Simulation summary

| Compound | Symmetry | Case | Theory | Volume [Å^3/atom] |
|---|---|---|---|---|
| C5H4P2O3Se2 | P-1 | pressurized to 2 GPa | r²SCAN+D3(BJ) | 13.0 |
| Ga4SiC4 | P63mc | - | MACE-MPA-0 (machine-learned potential) | 12.1 |